Simulation summary

Formula, Space group, System, Theory, Remark, Result
KLuO2, No. 194, -, DFT (PBEsol), without LO-TO splitting, highest-frequency Γ mode without LO–TO splitting 498 cm^-1
LiScHf2O6, No. 146, "Co(Li) center, 1 in every 4 substituted", DFT (r2SCAN), -, net magnetic moment of the simulation cell (spin only) 2 Bohr magnetons; maximum site-projected spin moment 1.968 Bohr magnetons
Mg2HfGa5, No. 12, -, BEEF-vdW, doubtful, density of states N(E) averaged over approximately E_F ± 0.4 eV 0.374 states/eV per atom
MnBiSe2Br, Pnma, -, PBEsol+DMFT, not the ground state, max. long-lived d moment (PM state) 4.841 Bohr magnetons; max. instantaneous d moment 4.857 Bohr magnetons
MnCoTe2, No. 115, "2D form, 2 layers thick", r²SCAN+rVV10, -, magnetization M 1.47 Bohr magnetons per atom
V3C2, No. 63, -, DFT (PBEsol), -, ΔE_f -0.56 eV per atom
arsenic dioxide, No. 62, "2D form, 1 layer thick", r²SCAN+D3(BJ), -, ΔE_f -1.11 eV per atom
RhAuIn4, -, "thin (101)-oriented layer, ~7 Å thick ({111} of the parent cubic lattice), outermost In replaced by Al", DFT (r2SCAN), -, work function Φ 4.13 eV
Co2FeAl, Fm-3m, "Ag substituting for Co, 1 in 16", DFT (PBEsol), -, density of states N(E) averaged over approximately E_F ± 0.4 eV 0.524 states/eV per atom; DOS spin polarization near E_F -20.96 %; net magnetic moment of the simulation cell (spin only) 39.1 Bohr magnetons; maximum site-projected spin moment 2.750 Bohr magnetons
Zr6InSb, No. 200, -, DFT (PBEsol), -, computed energy band gap 0.00 eV
Ti2NiP(1 0 0) surface, No. 11, 9.1 Å thick, MACE-MPA-0 (machine-learned potential), -, E_surf 2.01 J m⁻²
Zr2Ti4MoN7, No. 2, "neutral V(Ti) center (site 2 of 2), 42-atom supercell, elemental reference states", DFT-LDA, doubtful: it includes the strain energy of another functional's geometry, formation energy E_f 3.44 eV